Relaxed structures from a DFT study of a free-standing 0.82 nm diameter [10-10] nanowire of Ta2N (P-3m1); 21 atoms per repeat

They can include metastable forms, forms that only their symmetry keeps from distorting, and reference structures, such as a clean host or a free molecule. Many lattices were held, and may come from another functional.

A wire (7 N and 14 Ta atoms), relaxed in PBEsol:
21
Lattice="5.3267 0 0 0 19.2 0 0 -9.6 16.6277" pbc="T F F"
Ta 4.515 3.058 6.041
Ta 1.887 4.63 5.994
Ta 4.498 6.039 6.024
Ta 1.672 1.67 6.182
Ta 1.626 7.516 6.173
N 0.053 1.343 7.168
N 2.656 3.137 7.215
N 0.054 4.578 7.24
N 2.68 6.113 7.246
N 5.272 7.688 7.165
Ta 3.715 1.662 8.186
Ta 3.656 7.492 8.398
Ta 0.859 3.087 8.466
Ta 3.556 4.585 8.461
Ta 0.932 6.174 8.48
Ta 4.312 3.124 10.588
Ta 1.675 7.519 10.627
Ta 1.741 4.645 10.807
Ta 4.428 6.048 10.77
N 5.273 4.417 11.668
N 2.645 6.272 11.69

A wire (7 N and 14 Ta atoms), relaxed in r2SCAN:
21
Lattice="5.3267 0 0 0 19.2 0 0 -9.6 16.6277" pbc="T F F"
Ta 4.497 6.008 5.933
Ta 4.496 3.063 6.04
Ta 1.847 4.678 5.969
Ta 1.703 1.672 6.164
Ta 1.653 7.566 6.223
N 5.224 7.616 7.13
N 0.12 1.257 7.153
N 2.645 3.164 7.214
N 0.017 4.603 7.265
N 2.754 6.093 7.258
Ta 3.766 1.628 8.135
Ta 3.611 7.542 8.392
Ta 0.839 3.071 8.452
Ta 3.542 4.563 8.511
Ta 0.932 6.195 8.484
Ta 4.326 3.103 10.609
Ta 1.666 7.546 10.641
Ta 4.429 6.078 10.78
Ta 1.74 4.647 10.852
N 5.26 4.43 11.682
N 2.637 6.278 11.703

A wire (7 N and 14 Ta atoms, spin-polarized), relaxed in r2SCAN:
21
Lattice="5.3267 0 0 0 19.2 0 0 -9.6 16.6277" pbc="T F F"
Ta 4.497 3.131 5.897
Ta 1.793 4.596 6.01
Ta 4.475 6.08 5.968
Ta 1.638 7.482 6.121
Ta 1.668 1.66 6.196
N 5.262 1.55 7.138
N 2.756 3.135 7.179
N 5.297 7.631 7.177
N 0.027 4.537 7.266
N 2.725 6.101 7.252
Ta 3.628 1.603 8.22
Ta 3.675 7.516 8.424
Ta 0.947 3.048 8.488
Ta 3.6 4.565 8.488
Ta 0.984 6.17 8.504
Ta 4.311 3.072 10.597
Ta 1.708 7.566 10.636
Ta 1.729 4.64 10.843
Ta 4.424 6.049 10.802
N 5.258 4.393 11.685
N 2.632 6.278 11.701
